DFT results

Calculations on a vacancy of Al next to a vacancy of N in wurtzite AlN (space group P63mc) with HSE06 yield a transition level above valence band (+3/+2) of 0.39 eV, a transition level below conduction band (+3/+2) of 5.21 eV, a transition level above valence band (+2/+1) of 1.19 eV, a transition level below conduction band (+2/+1) of 4.41 eV, a transition level above valence band (+1/0) of 1.70 eV and a transition level below conduction band (+1/0) of 3.90 eV. With r²SCAN, we obtain for the (0001) surface of B13C2 (space group R-3m) (ending in 3 B over C) a surface energy of 3.39 J/m2.